formula & symmetry & system & functional & defect formation energy at the valence band maximum (q = +1) [eV] & defect formation energy at the valence band maximum (q = 0) [eV] & defect formation energy at the valence band maximum (q = -1) [eV] \\
\hline
C$_{17}$H$_{16}$N$_2$ & P$\bar{1}$ & Si incorporated on the N sublattice (Si$_{N}$), 2i site at (0.17, 0.87, 0.19), in equilibrium with the host's decomposition products & r²SCAN+rVV10 with HSE06 band edges & 4.08 & 4.62 & 6.97 \\